r²SCAN+rVV10//rev-vdW-DF2 predicts that the reaction SiBr3CH3* → SiBr2CH3* + Br* on Mo(110) (remark: not checked against measurements) has a reaction energy (each species adsorbed separately) of -1.38 eV.

RPBE//rev-vdW-DF2 gives CH<sub>3</sub>CH(CH<sub>2</sub>)OH(a) → CH<sub>3</sub>C(CH<sub>2</sub>)OH(a) + H(a) on the Ir(111) facet (remark: not checked against measurements) a reaction energy (each species adsorbed separately) of -0.02 eV.

r²SCAN+rVV10//rev-vdW-DF2 predicts that the formation of AlH<sub>2</sub>* and Me-amd* from AlH<sub>2</sub>(Me-amd)* on the RhAl(110) surface terminated by aluminum and rhodium (Me-amd: N,N'-dimethylacetamidinate) (remark: this method puts whole depositions too far uphill) has a reaction energy (each species adsorbed separately) of 1.09 eV.

rev-vdW-DF2//r²SCAN+rVV10 predicts that the reaction O-InMe2* + H → O-InMe(CH2)* + H2 (hydrogen abstraction by a radical; following O-H* + InMe3 → O-InMe2* + CH4; the grafted In is bonded to one O and one OH of the surface) on α-cristobalite SiO2(101) with 4.9 single silanols per nm² (1.63 nm² cell) (remark: not checked against measurements) has a reaction energy (from the separated reactants to the separated products) of -0.10 eV, a reaction energy (from the separated reactants to the adsorbed products, before desorption) of -0.17 eV and a desorption energy of the gaseous product of 0.07 eV.

rev-vdW-DF2 predicts that the reaction Ta(N(CH3)2)4(NH)* → Ta(HN(CH3)2)(N(CH3)2)3N* on N-terminated ε-TaN(10-11) (remark: this method puts whole depositions too far uphill) has a reaction energy (each species adsorbed separately) of -0.30 eV.

optB88-vdW//rev-vdW-DF2 gives CNH(ads) → CN(ads) + H(ads) on CoAl(110) with mixed Al/Co termination (remark: not checked against measurements) a reaction energy (each species adsorbed separately) of -0.48 eV.

HSE06-D3(BJ)//r²SCAN+rVV10 gives the reaction [C3H4F3S]* + MoCl5 → Cl* + [C3H4F3S]MoCl4 at a full inhibitor layer of CF3C2H4SH (bound by CF3C2H4SH + OH* → C3H4SF3* + H2O; 2.7 per nm²), less one molecule per cell, on amorphous Al<sub>2</sub>O<sub>3</sub> with 7.2 OH per 100 Å² of surface (1.11 nm² of surface per supercell) (remark: not checked against measurements; one patch of a glass that a learned potential made; the slab has a lower form) a reaction energy (from the separated reactants to the separated products) of -0.67 eV.

rev-vdW-DF2 predicts that the CH<sub>2</sub>CH + O → CH<sub>2</sub>C + OH reaction with all species adsorbed on Pt(111) (remark: not checked against measurements) has a reaction energy (each species adsorbed separately) of -0.21 eV.

optB88-vdW//rev-vdW-DF2 predicts that the reaction AlClI2* → AlI2* + Cl* on Al/Ni-terminated NiAl(110) (remark: this method puts whole depositions too far uphill; a pose with a barely broken bond is lower) has a reaction energy (each species adsorbed separately) of 0.31 eV.

rev-vdW-DF2//r²SCAN+rVV10 predicts that the etch step *GeF2 + HCl(g) → *GeF2-Cl + H (on 1 O) (HCl splitting its H-Cl bond) on fluorinated rutile GeO2(110), with 5.6 terminal F and 5.6 bridging F per nm² (at a site with one Ge that starts bonded to O at 1.84, O at 1.84, O at 1.86, O at 1.86, F at 1.92 and F at 1.92 Å, 1.07 nm² cell) (remark: not checked against measurements; other bonds change too; sensitive to the slab's thickness; the product isn't quite the equation's) has a reaction energy (from the separated reactants to the product) of 2.03 eV.

rev-vdW-DF2//r²SCAN+rVV10 gives the reaction aniline → NHPh* + H* (by N-H scission, on the surface's metal atoms) on (2×1) oxygen-covered W(110) surface (½ ML in threefold sites) (1.13 nm² of surface per supercell) (remark: not checked against measurements) a reaction energy (from the separated reactants to the adsorbed products) of -1.64 eV.

r²SCAN+rVV10 predicts that the reaction B-O + NH3 → B-NH2 + H-O of one molecule with one B-O bond in borosilicate glass with an atomic ratio B:Si = 4:15 (modeled as Si<sub>30</sub>B<sub>8</sub>O<sub>72</sub>) (single site picked for low TS energy, d(B–O) = 1.36 Å, attacked B coordination 3 O, leaving O coordination 1 B + 1 Si, ∠B–O–Si = 141°) (remark: this method missed its lab check on reaction energies; the glass is a bond-switching model) has a reaction energy (from the free gas and the empty glass, negative if favourable) of -0.34 eV.

rev-vdW-DF2 gives the reaction CH3OH* → CH2OH* + H* on Ni/Si-terminated NiSi(111) (remark: not checked against measurements) a reaction energy (each species adsorbed separately) of -0.41 eV.

ωB97M-V//r²SCAN+rVV10 predicts that the ligand transfer F* + SiCl4 → Cl* + SiFCl3, which hands Cl to the added Al atom (originally bonded to 5 F; already with 2 Cl in place of as many F) on α-AlF<sub>3</sub>(01-12) with a single AlF<sub>3</sub> ad-unit (periodic surface cell, 1.92 nm² in area) (remark: not checked against measurements; other bonds change too; the product has a lower form) has a reaction energy (from the separated reactants to the separated products) of 0.54 eV and a desorption energy of the gaseous product of 1.31 eV.

r²SCAN+rVV10//rev-vdW-DF2 gives the reaction Cu(CH3N(CH3)CH2C(CH3)O)(dmap)* → Cu(dmap)* + CH3N(CH3)CH2C(CH3)O* on Cu(111) (dmap: 1-dimethylamino-2-propoxide) (remark: this method puts whole depositions too far uphill) a reaction energy (each species adsorbed separately) of 0.00 eV.

optB88-vdW//r²SCAN+rVV10 predicts that the reaction O-H* + Si3H8 → O-SiH(SiH3)2* + H2 on amorphous Si<sub>2</sub>N<sub>2</sub>O (1.7 NH<sub>2</sub>/nm², 3.4 OH/nm², 3.4 NH/nm²) (1.18 nm² of surface per supercell) (remark: not checked against measurements; its edge-sharing tetrahedra may be unusually reactive; one patch of a glass that a learned potential made; the slab has a lower form) has a reaction energy (from the separated reactants to the adsorbed products) of -1.18 eV and a reaction energy (from the separated reactants to the separated products) of -1.21 eV.